OH-terminated a-WO3 (4.1 OH/nm²) as a model for tungsten native oxide, reaction [C4H10O3P]* + Ru(tmm)(CO)3 → [C4H10O3P]Ru(tmm)(CO)2* + CO (Ru(tmm)(CO)3 = tricarbonyl(trimethylenemethane)ruthenium) at a full inhibitor layer of butylphosphonic acid (bound by BuPO3H2 + OH* → PC4H10O3* + H2O; 1.4 per nm²), 1.46 nm² supercell
functional: optB88-vdW//r²SCAN+rVV10
remark: not checked against measurements; from a constrained structure, not a true saddle; its electronic state is in doubt; may be too low, as electrons probably enter the slab's coarsely sampled conduction band; one patch of a glass that a learned potential made
transition-state energy referenced to the reactants at infinite separation: 1.09 eV
transition-state energy relative to the adsorbed state: 2.05 eV

a-SiO2 slab with 4.1 surface OH per nm², reaction [C4H10O3P]* + Ru(chd)(CO)3 → [C4H10O3P]Ru(chd)(CO)2* + CO (Ru(chd)(CO)3 = tricarbonyl(1,3-cyclohexadiene)ruthenium) at a full inhibitor layer of butylphosphonic acid (bound by BuPO3H2 + OH* → PC4H10O3* + H2O; 3.4 per nm²), less one molecule per cell,, cell footprint 1.45 nm², gas pressure set to 10 Pa
functional: transition-state theory on ωB97M-V//r²SCAN+rVV10
remark: not checked against measurements; no saddle was found; one patch of a glass that a learned potential made; the products lie above the transition state; the slab has a lower form; with estimated vibrations
log₁₀ of the net reaction rate per surface site (s⁻¹) at 150 °C, side reactions ignored: -5.5
log₁₀ of the net reaction rate per surface site (s⁻¹) at 250 °C, side reactions ignored: -4.4
log₁₀ of the net reaction rate per surface site (s⁻¹) at 350 °C, side reactions ignored: -3.7